r²SCAN+rVV10 run on Dy3GaS6 (221) surface in Cmc2_1 finished: E_surf = 0.76 J m-2
r2SCAN run on HfTa4Re5 (111) surface in P4/mmm finished: E_surf = 3.47 J m-2
r2SCAN run on MgSb (103) surface in P4/nmm finished: E_surf = 0.27 J m-2
r²SCAN+rVV10 run on ZnAl2Se2S2 in C2, (100) surface finished: E_surf = 0.74 J m-2
r2SCAN run on K2Sn(BO3)2 in R-3m, (0001) surface finished: E_surf = 0.25 J m-2
r²SCAN+rVV10 run on NaMnCl4 in P2/c, (100) surface finished: E_surf = 0.26 J m-2
r²SCAN+rVV10 run on ZrGeTe4 (041) surface in Cmc2_1 finished: E_surf = 0.27 J m-2
r2SCAN run on Mg3In2Se6 (0001) surface in P-3m1 finished: E_surf = 0.03 J m-2
r2SCAN run on T2-MgAl2C2 in P-3m1, (0001) surface finished: E_surf = 1.36 J m-2
r2SCAN run on Y2CoAl8 in P4/mmm, (113) surface, no spin finished: E_surf = 1.47 J m-2
r²SCAN+U run on Ni3SeO6 (0001) surface in R3 (remark: may be polar) finished: E_surf = 1.02 J m-2
r2SCAN run on Gd7Ni2Te2 (013) surface in Imm2 finished: E_surf = 0.83 J m-2
r2SCAN run on CdAl4As4S in Imm2, (010) surface finished: E_surf = 0.62 J m-2
r2SCAN run on CaSc2O4 (calcium scandate) in Cmce, (100) surface finished: E_surf = 0.82 J m-2
r2SCAN run on Ag3Al (3-1-21) surface in R3 finished: E_surf = 1.19 J m-2
r2SCAN run on Ca2AgGa7 in P-4m2, (100) surface finished: E_surf = 0.89 J m-2